Calculated properties

Q: What does PBEsol give for the band of the Si-O stretch of OH bonded to Si (the higher in wavenumber of 2 such; one mode per cell) at the reacting site after the step Mg-O-H* + Hf(NMe2)4 → Mg-O-Hf(NMe2)3* + HNMe2 (earlier: MgCp2 binds at O-H and loses Cp as CpH, then H2O replaces the grafted group's Cp with OH, releasing CpH) on α-cristobalite SiO2(101) with 4.9 single silanols per nm² (1.6 nm² cell) (remark: not checked against measurements; the product may have lower forms; rough, from few k-points)?
A: The infrared band strength per cell, summed over the two in-plane axes is 120 km/mol.

Q: What does PBEsol on HSE06 geometries give for the complex formed by a hafnium-for-zirconium substitution and a magnesium-for-zirconium substitution (Hf_Zr–Mg_Zr) in monoclinic zirconium(IV) oxide in #14 (charge -1, spin 1/2, about C1 symmetry, nucleus: O with 1 Hf at 2.05 Å and 2 Zr at 2.08 to 2.21 Å, 2.68 Å from the atom with the most spin) (remark: this charge is never the stable one; the sign means little, as η is near 1)?
A: The C_Q(¹⁷O) is -1.56 MHz.

Q: What does rev-vdW-DF2 give for the reaction Al(CH3)2Cl* → Al(CH3)Cl* + CH3* on Al/Rh-terminated RhAl(110) precovered with 5.9 Cl per nm² (1.01 nm² cell) (remark: the barrier may be too high, as the path starts above the reactants' lowest state; the layer rearranges into a higher form than its reference, and a lower one may exist)?
A: The stretched Al-C bond length in the TS geometry (bond breaking) is 2.81 Å, the abs(ν_imag) at the TS, rigid slab is 13 1/cm, the net QTAIM charge on the adsorbate in the transition state is 0.33 e and the ZPE(TS) − ZPE(reactant state) is -0.03 eV.

Q: What does RPBE on rescaled rev-vdW-DF2 geometries give for near-surface H migration away from the bulk at stepped Rh(211) (initial state: most stable site 2.15–4.3 Å deep, final state: most stable subsurface site down to 2.15 Å, moving atom: the most weakly adsorbed of 7 H per cell (9.9 nm⁻²), others remain adsorbed) (remark: not checked against measurements)?
A: The overall energy barrier without zero-point correction is 0.33 eV.

Q: What does r²SCAN+rVV10 give for a surface Cu atom (bonded to 9 Cu, and to O of the adsorbate; 0.1 Å above the adsorbate-free surface's top heavy atom) beside intact adsorbed SiMe3(OH) on clean Cu(111) surface (surface concentration Γ = 1.14 nm⁻²)?
A: The smallest bond length d(Cu–Cu) is 2.53 Å, the longest Cu-Cu bond distance is 2.56 Å and the surface–adsorbate Cu–O bond length is 2.16 Å.

Task: estimate the PBEsol at r²SCAN's lattice result for hydrogen in an interstitial position (H_i) in tetragonal strontium titanium trioxide (q = +1, C1 (near-C2v) symmetry) (remark: the perfect host has unstable modes in r2SCAN).
Answer: H-O bond distance at the defect site 0.989 Å and H···O distance from the defect H atom to the nearest acceptor it points toward 2.153 Å

Task: estimate the PBE0-D3(BJ)//ωB97X-D3(BJ) result for the gas-phase ligand exchange Sc(Me-amd)Cp2 + Si2H6 → ScHCp2 + CH3NC(CH3)N(CH3)SiH2SiH3 (Me-amd: N,N'-dimethylacetamidinate) (remark: not checked against measurements).
Answer: enthalpy change at 298 K from the separated reactants to the singlet activated complex of step 2 of 2 48.9 kJ mol⁻¹

Q: What does r²SCAN give for an O atom (bonded to 3 In and 1 Zn; 3.69 Å from the defect) at an O vacancy with one H 3.6 Å away (charge -1; as H on metal; the missing O was bonded to 3 In and 1 Zn; the metals nearest to the vacant site are In at 1.7 Å, In at 2.0 Å, In at 2.3 Å, In at 3.5 Å and In at 3.9 Å) in amorphous phase of In-Ga-Zn-O with 10:1:1 cation stoichiometry (remark: not checked against measurements; a learned potential made the glass; it may ionize in a larger cell; metals trap two of the electrons, and in HSE06 such forms are almost never as stable as charge +1; without the cell's charged background, about 0.2 eV higher per unit of positive charge; with the core hole its sign may differ)?
A: The O 1s BE shift (initial state only) vs. mean O BE of the defect-free film is 0.28 eV and the initial-state O 1s core-level binding energy shift relative to the same atom in the defect-free structure is 0.10 eV.

Task: estimate the HSE06 at r²SCAN's lattice result for the complex formed by an arsenic-for-silicon substitution and a magnesium-for-silicon substitution (As_Si–Mg_Si) in 4H-carborundum in #186 (4H polytype, charge -1, C1 symmetry, local vibrational mode: the 2nd highest of 5, mostly of atoms other than the defect's Mg, in a phonon gap) (remark: its lab check passed, but had no case like this; the structure may be metastable in r2SCAN).
Answer: mode frequency (harmonic) 706 1/cm

Task: estimate the G0W0@ωB97X-D3(BJ)//ωB97X-D3(BJ) result for gaseous Si(SiH3)2 (name: bis(silyl)silicon).
Answer: binding energy of occupied level 7 counted down from the HOMO, degenerate levels counted once 18.7 eV

Task: estimate the HSE06 result for oxygen vacancy near the a-HfO2/a-Al2O3 interface (3.0 Å deep in the a-Al2O3 layer measured from interface 1, bonded to 3 Al) (remark: one site in one model).
Answer: integrated spin density in charge state +1 1 μ_B, shortest Al-Al distance across the vacancy in charge state +1 3.27 Å and largest atomic Hirshfeld spin population, on Al, charge state +1 0.47 μ_B

Task: estimate the r²SCAN result for the (10-11) surface of TaN in P-6m2 (WC-type structure, 17.2 Å slab, relaxed in the 1×1 cell, cut between atomic planes 1.59 Å apart, with Ta outermost on one side and N on the other, on the side cut with Ta outermost, for the N atom 2.14 Å below the outermost atom) (remark: r2SCAN probably overstates the clean faces' magnetism).
Answer: out-of-plane displacement Δz from the bulk site (positive outward) 0.03 Å, in-plane displacement from the bulk position 0.01 Å, QTAIM atomic charge -1.61 e, minimum N-Ta distance 2.143 Å and atomic magnetic moment 0.00 μ_B